{"compound": "wurtzite gallium mononitride", "space_group": "P6_3mc, #186", "method": "r²SCAN", "average linear thermal expansion coefficient at 300 K [×10⁻⁶ K⁻¹]": 3.9, "linear thermal expansivity α averaged over the range 300–1000 K [×10⁻⁶ K⁻¹]": 5.4, "fully quasi-harmonic thermal expansion coefficient at 300 K [×10⁻⁶ K⁻¹]": 4.0, "Gruneisen constant at 300 K": 0.88, "rate of pressure rise with temperature at constant volume at 300 K [MPa/K]": 2.2, "relative volume increase due to zero-point motion [% of volume]": 0.69, "experiment": "linear thermal expansion coefficient 5.6 10⁻⁶/K"}
{"compound": "CaCo2Si2", "space_group": "I4/mmm", "method": "r²SCAN", "average linear thermal expansion coefficient at 300 K [×10⁻⁶ K⁻¹]": 9.9, "linear thermal expansivity α averaged over the range 300–1000 K [×10⁻⁶ K⁻¹]": 10.9, "fully quasi-harmonic thermal expansion coefficient at 300 K [×10⁻⁶ K⁻¹]": 10.5, "electronic part of the thermal expansion [×10⁻⁶ K⁻¹]": 0.1, "Gruneisen constant at 300 K": 1.38, "rate of pressure rise with temperature at constant volume at 300 K [MPa/K]": 3.4}
{"compound": "perovskite yttrium orthoscandate", "method": "r²SCAN", "average linear thermal expansion coefficient at 300 K [×10⁻⁶ K⁻¹]": 7.3, "linear thermal expansivity α averaged over the range 300–1000 K [×10⁻⁶ K⁻¹]": 8.6, "fully quasi-harmonic thermal expansion coefficient at 300 K [×10⁻⁶ K⁻¹]": 7.6, "Gruneisen constant at 300 K": 1.42, "rate of pressure rise with temperature at constant volume at 300 K [MPa/K]": 3.8, "relative volume increase due to zero-point motion [% of volume]": 0.68}
{"compound": "Al4BaO12Sb2", "space_group": "I4/m, #87", "method": "r²SCAN", "average linear thermal expansion coefficient at 300 K [×10⁻⁶ K⁻¹]": 5.9, "linear thermal expansivity α averaged over the range 300–1000 K [×10⁻⁶ K⁻¹]": 7.6, "fully quasi-harmonic thermal expansion coefficient at 300 K [×10⁻⁶ K⁻¹]": 6.1, "Gruneisen constant at 300 K": 1.11, "rate of pressure rise with temperature at constant volume at 300 K [MPa/K]": 2.8, "relative volume increase due to zero-point motion [% of volume]": 0.78}